First-principles data

1. GaIn2AsSb2 (#44), (010)-oriented surface, 13.5 Å film: PET-OMAD-S+D3(BJ) (machine-learned potential) surface energy per unit area 0.67 J/m²
2. AlGa2As3 (#156), (11-20)-oriented surface, 10.0 Å film: optB86b-vdW electron affinity χ 4.38 eV
3. FeB-type lanthanum monosilicide (#62), (010)-oriented surface, 4.0 Å film: DFT-r2SCAN surface energy per unit area 0.88 J/m²
4. Al3In2P4As (#44), (100)-oriented surface, 4.0 Å film: HSE06@PBE calculated direct band gap 2.745 eV